PBE predicts that In2Ga4N3As3 [P3m1] has a formation energy from the elements of 0.0 eV per atom.
r²SCAN predicts that Cd4SSeTe2 [R3m] has a formation energy from the elements of -0.6 eV per atom.
LDA gives Ti3MoN2 [Imm2] (remark: doubtful: it includes the strain energy of another functional's geometry) a formation energy from the elements of -1.4 eV per atom.
PBE+D3(BJ) predicts that PbSiC2 [P3m1] (remark: doubtful: it includes the strain energy of another functional's geometry) has a formation energy from the elements of 0.9 eV per atom.
PBEsol predicts that RuCuAl4 [P21/m] has a formation energy from the elements of -0.2 eV per atom.
PET-OMat-S (machine-learned potential) predicts that InAl2Sb3 [I-4m2] has a formation energy from the elements of -0.1 eV per atom.
WC predicts that beta-Y2Si2O7 (remark: doubtful: it includes the strain energy of another functional's geometry) has a formation energy from the elements of -3.3 eV per atom.
PBEsol gives ScNbSi4 [F222] a formation energy from the elements of -0.6 eV per atom.
LAK predicts that PbHgS2 [R3m] (remark: doubtful: it includes the strain energy of another functional's geometry) has a formation energy from the elements of -0.3 eV per atom.
PBE predicts that ordered Hf0.25Zr0.75O2 [I-42m] (remark: doubtful: it includes the strain energy of another functional's geometry) has a formation energy from the elements of -3.4 eV per atom.
r²SCAN gives InGaAlAs3 [P3m1] a formation energy from the elements of -0.5 eV per atom.
PET-MAD-S 1.6 (machine-learned potential) gives SnSSe [P3m1] (remark: doubtful: it includes the strain energy of another functional's geometry) a formation energy from the elements of -0.4 eV per atom.
LDA predicts that Ge8S4TeSe3 [Cm] (remark: doubtful: it includes the strain energy of another functional's geometry) has a formation energy from the elements of -0.2 eV per atom.
PBEsol predicts that a freestanding sheet of WMoSe2Te2 [Pm] (1 monolayer) (remark: doubtful: it includes the strain energy of another functional's geometry) has a formation energy from the elements of -0.4 eV per atom.
PBE gives GaAlNAs [P3m1] a formation energy from the elements of -0.3 eV per atom.
LDA gives MgHgIn4S8 [F-43m] (remark: doubtful: it includes the strain energy of another functional's geometry) a formation energy from the elements of -0.8 eV per atom.